Calculated properties

FeB4 [Pnnm], (010) surface, 7.9 Å film
functional: GGA-PBE
remark: doubtful
mean density of states in a window of roughly ±0.2 eV centred on E<sub>F</sub>: 0.369 states/eV per atom

zircon-type thorium germanate(110) surface, 12.8 Å thick film
functional: rVV10
remark: doubtful: it includes the strain energy of another functional's geometry
surface energy: 1.29 J m⁻²

Cr<sub>2</sub>SbTe(11-20) surface [P-6m2, #187], 6.0 Å thick film
functional: r²SCAN
remark: doubtful: it includes the strain energy of another functional's geometry
surface energy: 0.84 J m⁻²

Ru<sub>9</sub>Nb<sub>2</sub>Ta(0001) surface [P-3m1, #164], 6.7 Å thick film
functional: PW91
mean density of states in a window of roughly ±0.2 eV centred on E<sub>F</sub>: 1.288 states/eV per atom